{"formula": "Sc3AlO6", "sg": "R3", "xc": "MACE-MPA-0 (machine-learned potential)", "elastic constant C44 [GPa]": 90.75, "Poisson's ratio (Hill average)": 0.284, "longitudinal speed of sound in a polycrystal [km/s]": 8.767, "transverse speed of sound in a polycrystal [km/s]": 4.816, "elastic Debye temperature [K]": 717.4}